Computed values

monoclinic hafnium dioxide (P21/c), O vacancy adjacent to a Sr substitutional on Hf, charge +1, spin 1/2, on the O site with 3 Hf at a mean 2.08 Å, about C1 symmetry, nucleus: Sr with 7 O at 2.29 to 3.08 Å, part of the defect, 2.34 Å from the atom with the most spin
functional: PBEsol on HSE06 geometries
remark: this charge is never the stable one
net spin on the atom (in its Voronoi cell): 0.010 electrons

4H-carborundum, Sc substitutional on Si adjacent to a B substitutional on Si, 4H polytype, charge -1, spin 1/2, on the hexagonal site of Si and the quasi-cubic site of Si, about Cs symmetry, nucleus: Sc with 5 C at 2.09 to 2.81 Å, part of the defect, 2.15 Å from the atom with the most spin
functional: PBEsol on HSE06 geometries
net spin on the atom (in its Voronoi cell): 0.106 electrons